First-principles data

Calculations on a neutral Cu-on-Y antisite in YCu4P2 [P42/mnm] (28-atom cell, from the pure elements) with LDA (remark: doubtful: it includes the strain energy of another functional's geometry) yield an energy of formation of 4.45 eV. Calculations on a neutral O vacancy (V_O) (next to 2 Ir and 4 Li) in Li₃IrO₄ [P1̄] (32-atom cell, from the pure elements) with SevenNet-0 (machine-learned potential) yield an energy of formation of 2.54 eV. With MACE-MPA-0 (machine-learned potential), we obtain for a neutral Pt-on-Co antisite (Pt_Co) (site 1 of 2) in Co₄PtNi₃ [Pmma] (32-atom cell, from the pure elements) an energy of formation of 0.07 eV. Calculations on neutral interstitial Kr (Krᵢ) in Zr₂S [P6₃/mmc] (24-atom cell, S-rich) with r2SCAN yield an energy of formation of 7.72 eV.